Crystal & Symmetry & Case & Method & Remark & Result \\
\hline
TiFe2Al5 & I4/mmm & neutral Ti-site vacancy (V(Ti)) & DFT (r2SCAN) & - & vacancy-induced Δμ_tot 0.81 μB \\
Ta4Mo3Ir & Im-3m & - & DFT (PBEsol) & - & mean surface energy of the equilibrium morphology 3.14 J/m2; flatness of the Wulff construction 1; degree of elongation of the equilibrium particle shape 1; sphericity (Wulff construction) 0.96; ΔE_f (5 nm particle) 0.058 eV per atom \\
cubic Ca2Ge & - & - & HSE06 with spin-orbit coupling & - & difference between the direct and fundamental band gaps (HSE06+SOC) 0.05 eV; HSE06 band gap reduction due to spin-orbit coupling 0.04 eV \\
Bi16ZrO19(SO3)7(0 1 -1) slab & P1 & - & DFT (r2SCAN) & perhaps lowered by a distortion & surface energy per unit area 0.43 J/m2 \\